First-principles data

| compound | symmetry | functional | largest altermagnetic splitting [eV] | mean altermagnetic splitting [eV] | lead of the best altermagnetic order over the best other [meV per magnetic atom] |
|---|---|---|---|---|---|
| MnSnF4 | Fdd2 | r2SCAN+U+rVV10 | 0.23 | 0.044 | 2.9 |
| Na2Mn2OS2 | I4/mmm | r2SCAN+rVV10 | 1.38 | 0.593 | 0.4 |